We ran Meep, on r2SCAN on La2Zn5Pb [Cmcm, No. 63] and found that its polarization extinction ratio (PER) of the wire grid at 365 nm is 27.2 dB and its pass-axis transmittance of the wire grid at 365 nm is 67 %. When InHf3N2 [P6_3/mmc, No. 194] is calculated with r2SCAN, from the optical spectrum, the ħω_p (Drude) is 3.04 eV. We ran HSE06 on AgInGeSe4 [I-4, No. 82] and found that its minimum vertical separation between the two lowest conduction bands near the CBM (HSE06, up to 5 eV) is 1.50 eV. We ran r2SCAN+rVV10 on TiFeSb(100) surface [F-43m, No. 216] and found that its surface energy is 1.83 J/m2. We ran r2SCAN on InSe2 [C2/m] and found that its calculated Kane energy at the minimum direct band gap is 0.02 eV. We ran r2SCAN+rVV10 on CuPt-ordered Ga0.5Al0.5As(01-18) surface and found that its surface energy is 0.92 J/m2. When LiTiF5 [C2/c, No. 15] is calculated with r2SCAN+U, the B_0 is 22 GPa. We ran HSE06 on ordered HgSe0.25S0.75 [Pmn2_1, No. 31] and found that its calculated direct gap E_g^dir is 0.30 eV. When Nb2O3 (niobium sesquioxide) [C2/c, No. 15] is calculated with HSE06, the D_calc is 6.97 g/cm3 and the energy relative to competing phases is 65 meV/atom. When BaMo3O10 (barium trimolybdate) [P2_1/c, No. 14] is calculated with r2SCANh, the calculated direct gap E_g^dir is 3.64 eV, the calculated band gap in the presence of spin-orbit coupling is 3.60 eV, the D_calc is 5.03 g/cm3 and the energy relative to competing phases is 5 meV/atom. We ran r2SCAN on Ho5NiPb3 [P6_3/mcm, No. 193] and found that its B_0 is 65 GPa. When ZnBeGe2N4 [I-4, No. 82] is calculated with HSE06, the calculated direct gap E_g^dir is 3.86 eV, the D_calc is 5.60 g/cm3 and the energy relative to competing phases is 46 meV/atom. When Ag2BeGeSe4 [I-4] is calculated with r2SCAN+rVV10, the calculated bandgap energy is 1.14 eV. We ran derived from AMSET without the carriers' screening of phonons (r2SCAN's bands fitted to HSE06's, with spin-orbit coupling), and from the phonons' Boltzmann equation (r2SCAN) on HgBeSe2 [I-42d] and found that its figure of merit zT at 900 K and optimal electron doping, with κ_l scaled from its 300 K value is 0.507. When Fe3Co4Ge2 [P-3m1, No. 164] is calculated with r2SCAN, the imaginary part of the interband dielectric function averaged over 800–2500 nm is 19.6, the spectrally averaged (700–1350 nm) volume-normalised absorption of a small nanosphere in water is 6.99 μm² per μm³ and the spectrally averaged (400–700 nm) volume-normalised absorption of a small nanosphere in water is 14.5 μm² per μm³. When Sn2MoO5 [P2_1/c, No. 14] is calculated with HSE06, the calculated direct gap E_g^dir is 2.20 eV. When AlB2-type MgB2 [P6/mmm] is calculated with r2SCAN, the median-to-maximum ratio of the plasma frequencies along the three principal axes is 1, the solar absorptance of a flat surface is 27 %, the light transmittance τ_v of a layer of thickness 10 nm under daylight illumination is 61 %, the −ε′/ε″ (633 nm) is 1.34, the reflectance at 633 nm is 69 % and the polarization contrast in reflectance at 633 nm is 35 points. We ran r2SCAN+rVV10 on NaZn2GaTe4(102) surface [I-42m, No. 121] and found that its surface energy is 0.35 J/m2. We ran derived from AMSET without the carriers' screening of phonons (r2SCAN's bands fitted to HSE06's, with spin-orbit coupling), and from the phonons' Boltzmann equation (r2SCAN) on hexagonal lanthanum oxysulfide and found that its maximum p-type thermoelectric figure of merit at 900 K (κ_L scaled from 300 K) is 0.086. When Sc2ZrCo [Pnma] is calculated with linear response in r2SCAN, the λ_e-ph is 0.81. We ran HSE06 on TmCuTe2 [P3m1, No. 156] (remark: 4f levels left out) and found that its calculated direct gap E_g^dir is 2.16 eV. When Sr3Al2Ge4 [C2/m, No. 12] is calculated with G₀W₀@r2SCAN, the inelastic lifetime τ of 2 eV electrons in the G0W0 approximation is 14.5 fs, the electron λ_inel (2 eV, G₀W₀) is 6.3 nm, the electron λ_inel (5 eV, G₀W₀) is 1.18 nm, the τ_h at 2 eV (G₀W₀) is 13.3 fs and the G0W0 hole inelastic mean free path at 2 eV is 4.8 nm. When the (10-10) surface of HfTiAl [P63/mmc] is calculated with PBEsol, the WF is 3.80 eV. We ran r2SCAN+rVV10 on CdBeSe2 [I-42d, No. 122] (temperature: 300) and found that its c-axis lattice thermal conductivity at 300 K from the Boltzmann transport equation with r2SCAN is 6.39 W/m·K.